First-principles data

B2 RuTi (Pm-3m, No. 221), +3% uniaxial strain along [001], other dimensions held by SevenNet-l3i5 (machine-learned potential) -> lowest optical phonon at the zone centre (negative if imaginary) 122.4 cm⁻¹
hexagonal NiFeGe, +1.6% biaxial strain in the (11-20) plane by LDA -> density of states within about 0.2 eV of the Fermi level 1.140 states/eV per atom, spin polarisation near the Fermi level -51.31 %, largest spin moment on one atom 1.585 μB
Heusler Ni2MnGe, -1.5% uniaxial strain along [001] by GGA-PBEsol -> density 8.717 g/cm³, mean distance to the nearest neighbour 2.475 Å, shortest distance from Ge to its first shell of neighbours 2.475 Å, longest distance from Ge to its first shell of neighbours 2.475 Å, mean transverse strain 0.755 %
NbVO4 (Cmmm, No. 65) by PBE+rVV10L -> magnetic moment 0.3 μB/atom